DFT results

Compound & Symmetry & Case & Method & Defect formation enthalpy ΔHf [eV] \\
\hline
ordered NaCl₀.₇₅Br₀.₂₅ & Immm, orthorhombic & neutral Cl vacancy (VCl) (site 1 of 2), under -0.75% of biaxial strain in the (100) plane, 32-atom cell, from the pure elements & MACE-MPA-0 (machine-learned potential) & 3.7 \\